DFT results

[r2SCAN] KBeVSe3 (Cmcm): E(VB) − E(VB−1) in the spin channel of the valence-band maximum = 0.09 eV
[r2SCAN] Tl5BiF8 (R-3m, no. 166): heat of formation = -2.02 eV/atom
[r2SCAN] TaVMo2B4 (Amm2, no. 38): K0 = 308 GPa
[r2SCAN] Sr3Pd7In2 (R-3m, no. 166): lightness (L*) = 80, CIE 1976 a* coordinate = -1, CIE b* = 5, C* = 5
[r2SCAN] YbGa4 (C2/m): average imaginary part of the interband relative permittivity (800–2500 nm) = 53
[r2SCAN] CaSO4 (Pmn21): K0 = 61 GPa [expt.: CaSO4 (anhydrite, Cmcm): bulk modulus = 54 GPa]
[r²SCAN+U+rVV10 shifted to the HSE06 gap] V6O5F19 (P1): static refractive index n(0) = 1.82, high-frequency dielectric constant = 3.32, index of refraction at 589 nm = 1.86, Δn(λ → ∞) = 0.201, optical birefringence at 589 nm = 0.216, Abbe's number = 29
[r2SCAN] Y2MgZrO6 (P21/c, no. 14): mean Y Bader volume = 12.5 Å3, mean Mg Bader volume = 4.6 Å3, mean Zr Bader volume = 9.7 Å3, mean O Bader volume = 13.8 Å3
[r2SCAN] FrSc(CO3)2 (C2/c): zz component of the Fr electric-field-gradient tensor in its principal axis system = 14.8 ×10²¹ V/m², asymmetry parameter of the electric field gradient at Fr = 0.77, zz component of the Sc electric-field-gradient tensor in its principal axis system = -2.65 ×10²¹ V/m², asymmetry parameter of the electric field gradient at Sc = 0.13, unsigned quadrupole coupling constant (QCC) of Sc = 14.1 MHz, highest Sc NQR frequency = 3.01 MHz
[r2SCAN] LiCaHg (Cmcm, no. 63): real part of the dielectric function at 633 nm = -14, imaginary part of the dielectric function at 633 nm = 11
[r²SCAN+rVV10] 1T-NbSe2 (P-3m1): K0 = 44 GPa [expt.: NbSe2 (P63/mmc): bulk modulus = 41 GPa]
[r2SCAN] La4Ru3 (C2/m): plasma frequency = 2.00 eV, √⟨v_F²⟩ = 2.66 ×10⁵ m/s, ρλ = 35.7 ×10⁻¹⁶ Ω m², plasma frequency along the direction where it is lowest = 1.35 eV, ωp,max = 2.32 eV, ρ × λ (best axis) = 26.7 ×10⁻¹⁶ Ω m²